CuGeRh in P-62m, No. 189, Sn atom occupying a Ge lattice site (SnGe) (next to 6 Cu and 3 Rh), 1 in 9 | DFT-r2SCAN | DOS near E_F (about ±0.4 eV) 0.255 states/eV per atom
B₆CaW₂ in Immm, No. 71, neutral Ca-on-W antisite defect (CaW), 27-atom cell | rMS-RPBEl | DOS near E_F (about ±0.4 eV) 0.223 states/eV per atom
CoCrMn₇ in Fmm2, No. 42 | DFT-r2SCAN | DOS near E_F (about ±0.4 eV) 1.355 states/eV per atom
C₄TaWZr₂ in P2/m, No. 10 | TASK | DOS near E_F (about ±0.4 eV) 0.272 states/eV per atom
ordered Sc₄.₅Al₁.₅N in P-3m1, No. 164, Fe atom occupying an Al lattice site (FeAl) (site 2 of 2), 1 in 6 | MS-B86bl | DOS near E_F (about ±0.4 eV) 0.707 states/eV per atom | spin polarization near the Fermi level -15.24 % | net spin magnetisation per cell 0.161 μ_B | maximum spin magnetic moment on a single atom 2.725 μ_B
MnSi₄Sn₂V₂ in C2, No. 5 | DFT-r2SCAN | DOS near E_F (about ±0.4 eV) 0.351 states/eV per atom | spin polarization near the Fermi level -20.73 % | maximum spin magnetic moment on a single atom 2.483 μ_B
Ag₂Al₂Cu₃ in R3m, No. 160, neutral Ag-on-Al antisite defect (AgAl) (next to 6 Al and 6 Cu), 28-atom cell | DFT-PBEsol | DOS near E_F (about ±0.4 eV) 0.298 states/eV per atom
WC-type zirconium monotelluride, Na atom occupying a Zr lattice site (NaZr), 6.25% Na | optB88-vdW | DOS near E_F (about ±0.4 eV) 0.516 states/eV per atom
CaNi₂Zn₃ in P6/mmm, No. 191, Fe atom occupying a Ni lattice site (FeNi), 1 in 12 | N12 (remark: doubtful) | DOS near E_F (about ±0.4 eV) 0.497 states/eV per atom
Cu₄In₂SbSn in Pm, No. 6 | DFT-HSE06 | DOS near E_F (about ±0.4 eV) 0.282 states/eV per atom | alloy formation enthalpy from the Pmc21 parent compounds Cu₂InSn and Cu₂InSb 0.904 meV atom⁻¹
As₄B₅Ga₃N₄ in Cm, No. 8, neutral As-on-Ga antisite defect (AsGa) (next to 1 N), 32-atom cell | r2SCAN+rVV10 (remark: doubtful) | DOS near E_F (about ±0.4 eV) 0.087 states/eV per atom
Mg2Y3Sc in P4/mmm, neutral Sc-on-Mg antisite, 54-atom cell | HSEsol | DOS near E_F (about ±0.4 eV) 0.976 states/eV per atom
A15 Mo₃Pt, Co atom occupying a Pt lattice site (CoPt), 1 in 8 | HSE12s | DOS near E_F (about ±0.4 eV) 0.772 states/eV per atom | spin polarization near the Fermi level -1.00 % | net spin magnetisation per cell 3.33 μ_B | maximum spin magnetic moment on a single atom 2.567 μ_B
WMoRh2Co4 in Amm2, Re substituting for Mo, 1 in 4 | DFT-HSE06 | DOS near E_F (about ±0.4 eV) 0.403 states/eV per atom | spin polarization near the Fermi level 6.02 % | net spin magnetisation per cell 18.73 μ_B | maximum spin magnetic moment on a single atom 1.688 μ_B
CaFe₂PSi in I4mm, No. 107, neutral Ca monovacancy (VCa), 25-atom cell | DFT-r2SCAN (remark: doubtful: the cells may be in different spin or electronic states, so their differences needn't come from the stated change) | DOS near E_F (about ±0.4 eV) 0.575 states/eV per atom | net spin magnetisation per cell 9.043 μ_B
ordered W₁.₅Mo₁.₅Al in R32, No. 155, neutral W monovacancy (VW), 32-atom cell | DFT-PBEsol | DOS near E_F (about ±0.4 eV) 0.519 states/eV per atom
FeIr₃ in P4/mmm, No. 123, W atom occupying a Fe lattice site (WFe), 1 in 8 | DFT-PBEsol | DOS near E_F (about ±0.4 eV) 1.006 states/eV per atom | spin polarization near the Fermi level 2.09 % | net spin magnetisation per cell 2.641 μ_B | maximum spin magnetic moment on a single atom 2.541 μ_B
Fe₅Si in P-3m1, No. 164, Sn atom occupying a Si lattice site (SnSi), 1 in 6 | DFT-PBEsol (remark: doubtful: the average over energy may be far from the value at the Fermi level itself, and can even change the other way) | DOS near E_F (about ±0.4 eV) 0.873 states/eV per atom | spin polarization near the Fermi level -1.11 %
Al₃HfNi₁₂ in P4/mmm, No. 123, Ag atom occupying a Ni lattice site (AgNi) (site 3 of 5), 8.33% Ag | AM05 | DOS near E_F (about ±0.4 eV) 0.836 states/eV per atom | spin polarization near the Fermi level -6.95 % | net spin magnetisation per cell 0.537 μ_B | maximum spin magnetic moment on a single atom 0.106 μ_B
NiAs-type PtSn, Zn atom occupying a Sn lattice site (ZnSn), 1 in 24 | DFT-PBEsol | DOS near E_F (about ±0.4 eV) 0.347 states/eV per atom
Ca₂GaGe₄Zn₃ in C222, No. 21, Hg atom occupying a Zn lattice site (HgZn) (4-fold site), 1 in 9 | HISS | DOS near E_F (about ±0.4 eV) 0.159 states/eV per atom
In₃Ir₅ in Cmmm, No. 65, Zn atom occupying an In lattice site (ZnIn) (next to 2 In and 10 Ir), 16.7% Zn | DFT-PBEsol | DOS near E_F (about ±0.4 eV) 0.951 states/eV per atom
Al₃Pd₃PtSi in R3, No. 146 | DFT-PBEsol | DOS near E_F (about ±0.4 eV) 0.260 states/eV per atom
PbTe₃ in P4/nmm, No. 129 | DFT-HSE06 | DOS near E_F (about ±0.4 eV) 0.412 states/eV per atom